Calculated properties

Formula, Symmetry, Functional, Remark, Debye temperature derived from elastic moduli [K]
Cs2TlInCl4, "P2/m, #10", LDA, -, 140.0
In6AsP3Sb2, P1, PET-MAD-S 1.6+D3(BJ) (machine-learned potential), -, 235.8
Ta4Pd5Au, "Cmmm, #65", PBEsol, -, 310.4
CsSnTe2S, P1, r²SCAN, -, 114.6
Ag4Au2TaNbSe8, "P-4m2, #115", PBEsol, -, 160.7
CaNiC2, "Amm2, #38", r²SCAN, -, 628.2
Sr5CaGe2O2, "I4/mmm, #139", MACE-MPA-0 (machine-learned potential), -, 336.8
LaPtPdIn, "R3m, #160", PBEsol, -, 214.7
K2VCl3F, "Immm, #71", PBEsol, not the ground state, 275.5
K2TaNbO6, "Cm, #8", PBEsol, -, 531.0
Na2Mg2AsSb, P4mm, PBEsol, -, 269.7
Mo2SnP, "Pmn21, #31", PBEsol, -, 395.0
CsNaCdS2, "I-4m2, #119", LDA+U, -, 213.6
La2PdZnO6, "R-3, #148", r²SCAN, -, 423.6
Sr3Al, "P4/mmm, #123", PBEsol, -, 189.0
Pt5Tl, "Cmmm, #65", PBEsol, -, 203.9